| Formula | Space group | Theory | Result |
|---|---|---|---|
| CdCu₂Cs₃Br₉ | P3̄m1, trigonal | r²SCAN+rVV10 | formation energy per atom -1.21 eV atom⁻¹ |
| Hf3Co2Cu | P4/mmm | r2SCAN meta-GGA | elastic shear modulus 71.9 GPa; Young's modulus (Y) 185 GPa; Poisson's ratio (μ) 0.29; crystal density 12.3 g/cm3; B 145 GPa; elastic anisotropy (universal index) 0.05 |
| LaC | C2/m, monoclinic | r²SCAN+rVV10 | 5d-projected electron count per La site in the occupied bands 1.9; centroid of the occupied La 5d PDOS (EF = 0) -2.25 eV; 4f-projected electron count per La site in the occupied bands 0.1; centroid of the occupied La 4f PDOS (EF = 0) -2.22 eV; 2p-projected electron count per C site in the occupied bands 2.9; centroid of the occupied C 2p PDOS (EF = 0) -4.14 eV |
| CaGe2NbO7 | C2 | r2SCAN meta-GGA | computed smallest direct gap 0.89 eV |
| Mo₃Zn₂K₂O₁₂ | P2₁/c, monoclinic | r²SCAN with spin–orbit coupling | magnitude of the valence-band spin splitting 0.00 meV; valence-band spin-splitting strength αv 0.00 eV Å; CB spin splitting 0.00 meV; k-linear conduction-band spin-splitting coefficient 0.00 eV Å |
| TaCuPS₅ | P1̄, triclinic | r²SCAN+rVV10 | mean Bader charge on copper atoms 0.50 e; mean Bader charge on tantalum atoms 1.81 e; mean Bader charge on phosphorus atoms 1.59 e; mean Bader charge on sulfur atoms -0.78 e |
| ScMg2Au4Zn | R-3m | r2SCAN meta-GGA | modulus of the magnesium nuclear quadrupole coupling e²Qq/h 2.32 MHz; highest nuclear quadrupole resonance frequency of magnesium 0.696 MHz; zinc electric field gradient (Vzz) -0.33 ×10²¹ V/m²; asymmetry parameter η of the Zn EFG tensor 0.00; modulus of the zinc nuclear quadrupole coupling e²Qq/h 0.981 MHz; highest nuclear quadrupole resonance frequency of zinc 0.294 MHz |
| In₃CuRh₂Mg₃ | P6̄2m, hexagonal | r2SCAN meta-GGA | intraband plasma frequency 4.97 eV; root-mean-square Fermi velocity 6.50 ×10⁵ m/s; interconnect figure of merit ρλ 13.8 ×10⁻¹⁶ Ω m²; minimum plasma energy ħω_p 4.67 eV; highest plasma frequency ωp in any direction 5.12 eV; product of bulk resistivity and mean free path (ρ0λ) along the optimal axis 13.7 ×10⁻¹⁶ Ω m² |